Computed values

ZrTiO4 (Cmmm) (+1% biaxial strain in the (001) plane) was studied in DFT-PBEsol, where its hole mass (harmonic mean over directions) equals 2.178 m_e, its energy relative to the unstrained cell equals 2.273 meV/atom and its mean in-plane stress, positive in tension equals 3.446 GPa.
Within DFT-r2SCAN, As4In5P (Cm, monoclinic) (-4.5% biaxial strain in the (001) plane) is found to have a calculated smallest direct gap of 0.293 eV.